First-principles data

Calculations on CsSmZnTe3 (Cmcm) with HSE06 (remark: 4f levels left out) yield a theoretical electronic band gap of 2.11 eV. Calculations on BaTeO3 (No. 11) with r2SCAN yield a formation energy per atom of -2.10 eV per atom. Calculations on FeNb2O6 (Pbcn) with r2SCAN yield a formation energy per atom of -2.58 eV per atom. With r2SCAN+rVV10, we obtain for BaCu2Al3 (P6/mmm) a mass per unit volume of 5.04 g/cc, a formation energy with respect to competing phases of 97 meV per atom, a cohesive energy (E_coh) of 3.86 eV per atom and a density of states at the Fermi level of 0.33 per eV per atom.